We ran HSE06 on r2SCAN geometries on a Zn atom (bonded to 4 O; 3.95 Å from the defect) at an O vacancy (charge 0; the missing O was bonded to 3 Ga; nearest metals Ga at 1.4 Å, Ga at 1.7 Å, Ga at 2.4 Å, Zn at 3.4 Å and Zn at 3.7 Å) in amorphous gallium-zinc oxide (1:2 Ga:Zn) (remark: such values missed their lab check; a learned potential made the glass; includes a lasting rearrangement of the glass) and found that its ⁶⁷Zn quadrupolar coupling constant C_Q is 31.7 MHz.